Simulation summary

Crystal	Symmetry	System	Functional	Work function φ [eV]
Rb2Au3In(101) slab	Pmma	-	DFT-r2SCAN	2.3
L21 Fe2CrGa	Fm-3m	(311) surface	DFT-PBEsol	4.1
Pd2CoSi(031) slab	Pnma	-	DFT-r2SCAN	4.8
Fe5Si3(112) slab	I4/mcm	-	DFT-r2SCAN	4.5
HfSb(210) slab	P213	-	DFT-r2SCAN	4.1
La5RuTl2(100) slab	Pbam	-	DFT-r2SCAN	2.6
Ba2CoNi4Ge4	C2/m	(001) surface	DFT-r2SCAN	2.0
LuScVFe3	Cmc21	(010) surface	DFT-r2SCAN	3.4